Calculated properties

Li2SrGeS4 [I-42m], Li vacancy by DD-RSH-CAM (remark: further charges may be stable) -> transition level above valence band (+3/+1) 0.46 eV, transition level below conduction band (+3/+1) 3.67 eV, transition level above valence band (+1/-1) 0.94 eV, transition level below conduction band (+1/-1) 3.19 eV
stibnite antimony trisulfide [#62], Mg-on-Sb substitution, 4c lattice site at (0.35, 0.25, 0.97) in reduced coordinates by r²SCAN+rVV10 with HSE06 band edges (remark: further charges may be stable) -> transition level above valence band (+1/-1) 0.28 eV, transition level below conduction band (+1/-1) 1.54 eV
scheelite-type barium tungstate [#88], interstitial O by r²SCAN with HSE06 band edges -> transition level above valence band (+1/0) 0.90 eV, transition level below conduction band (+1/0) 5.41 eV, transition level above valence band (0/-1) 3.01 eV, transition level below conduction band (0/-1) 3.31 eV, transition level above valence band (-1/-2) 3.34 eV, transition level below conduction band (-1/-2) 2.98 eV
cubic Y2O3 [Ia-3], N on O's site next to interstitial H by PBE0 -> transition level above valence band (+4/+3) 1.32 eV, transition level above valence band (+3/0) 1.63 eV, transition level above valence band (0/-2) 4.92 eV
Bi3In5S12 [C2/m], interstitial S by r²SCAN with HSE06 band edges (remark: further charges may be stable) -> transition level above valence band (+5/+4) 0.55 eV, transition level below conduction band (+5/+4) 1.54 eV, transition level above valence band (+4/+2) 0.67 eV, transition level below conduction band (+4/+2) 1.43 eV, transition level above valence band (+2/0) 1.31 eV, transition level below conduction band (+2/0) 0.78 eV
AlZn2O2N [#36], Si-on-Al substitution by DD-RSH-CAM -> transition level above valence band (+1/0) 4.36 eV, transition level below conduction band (+1/0) 0.05 eV
ZnTe [F-43m], P on Te's site by HSE06 -> transition level above valence band (0/-1) 0.07 eV, transition level below conduction band (0/-1) 2.24 eV [measured: ZnTe (F-43m): defect level above the valence band 63.5 meV (for P, acceptor)]
sinoite (disilicon dinitride oxide), F-on-O substitution neighboring a N monovacancy by r²SCAN (remark: F_O–v_N(+4) may not be converged; F_O–v_N can rearrange into a lower defect; at or just beyond a band edge in HSE06) -> transition level above valence band (+4/+2) -0.75 eV
In4CdAs4S [#160], Y-on-Cd substitution by r²SCAN+rVV10 with HSE06 band edges -> transition level above valence band (+1/0) 0.47 eV, transition level below conduction band (+1/0) 0.00 eV
m-zirconia, Hf-on-Zr substitution neighboring an O monovacancy by PBE0 (remark: at or just beyond a band edge in HSE06) -> transition level above valence band (-1/-2) 5.69 eV, transition level below conduction band (-1/-2) 0.28 eV
BeZnGe2N4 [#82], C-on-N substitution by HSE06 -> transition level above valence band (+1/0) 0.02 eV, transition level below conduction band (+1/0) 3.80 eV, transition level above valence band (0/-1) 1.48 eV, transition level below conduction band (0/-1) 2.34 eV
K2Pb(SO4)2 [R-3m], F on O's site, site 6c at 0 0 0.33 by HSE06 -> transition level above valence band (+1/-1) 3.21 eV, transition level below conduction band (+1/-1) 2.86 eV
orthorhombic-I HfO2 [Pbca], O vacancy, site 8c at 0.0 0.02 0.74 by DD-RSH-CAM (remark: further charges may be stable) -> transition level above valence band (+2/+1) 4.57 eV, transition level below conduction band (+2/+1) 2.42 eV, transition level above valence band (+1/0) 4.63 eV, transition level below conduction band (+1/0) 2.36 eV, transition level above valence band (0/-1) 6.17 eV, transition level below conduction band (0/-1) 0.82 eV
Be2Na4K2O5 [#136], Ba-on-K substitution by HSE06 (remark: further charges may be stable) -> transition level above valence band (+1/0) 4.00 eV, transition level below conduction band (+1/0) 0.14 eV
barium hexafluorotitanate [#166], Ga-on-Ti substitution by r²SCAN with HSE06 band edges (remark: further charges may be stable) -> transition level above valence band (0/-1) 2.62 eV, transition level below conduction band (0/-1) 4.10 eV
IGZO [#10], Zn on the Ga site neighboring an In monovacancy, ordered mixed crystal by PBE0 (remark: Zn_Ga–v_In(0) can rearrange into a lower defect; the host may rearrange around Zn_Ga–v_In(0); the host may rearrange around Zn_Ga–v_In(-1); Zn_Ga–v_In can rearrange into a lower defect) -> transition level above valence band (0/-1) 1.39 eV
InScTe3 [#36], In on the Sc site by DD-RSH-CAM -> transition level above valence band (0/-1) 1.26 eV, transition level below conduction band (0/-1) 0.07 eV
zincblende aluminum arsenide [#216], O-on-As substitution by r²SCAN with HSE06 band edges -> transition level above valence band (0/-1) 1.51 eV, transition level below conduction band (0/-1) 0.58 eV
scandium(III) telluride [#70], interstitial Li atom by HSE06 -> transition level above valence band (+1/0) 0.61 eV, transition level below conduction band (+1/0) 0.00 eV
MoSc6O12 [#148], interstitial Mo by r²SCAN with HSE06 band edges (remark: further charges may be stable) -> transition level above valence band (+3/+2) 3.33 eV, transition level below conduction band (+3/+2) 0.47 eV
MgSiP2 [Pna21], Si on Mg's site by r²SCAN with HSE06 band edges (remark: further charges may be stable) -> transition level above valence band (+2/+1) 1.30 eV, transition level below conduction band (+2/+1) 1.25 eV, transition level above valence band (+1/0) 1.64 eV, transition level below conduction band (+1/0) 0.91 eV
TiBa2OF6 [#9], S-on-F substitution, site 4a: 0.06 0.41 0.18 by r²SCAN with HSE06 band edges (remark: further charges may be stable) -> transition level above valence band (+3/+2) 2.02 eV, transition level below conduction band (+3/+2) 3.85 eV, transition level above valence band (+2/+1) 2.38 eV, transition level below conduction band (+2/+1) 3.48 eV, transition level above valence band (+1/-1) 3.56 eV, transition level below conduction band (+1/-1) 2.31 eV
thallium formate [#52], interstitial Cu atom by r²SCAN with HSE06 band edges (remark: further charges may be stable) -> transition level above valence band (+2/+1) 0.49 eV, transition level below conduction band (+2/+1) 3.92 eV, transition level above valence band (+1/-1) 3.16 eV, transition level below conduction band (+1/-1) 1.25 eV
κ-alumina, C-on-O substitution, site 4a: 0.02 0.82 0.13 by HSE06 -> transition level above valence band (+4/+3) 1.80 eV, transition level below conduction band (+4/+3) 5.20 eV, transition level above valence band (+3/+1) 2.39 eV, transition level below conduction band (+3/+1) 4.60 eV, transition level above valence band (-1/-2) 4.20 eV, transition level below conduction band (-1/-2) 2.80 eV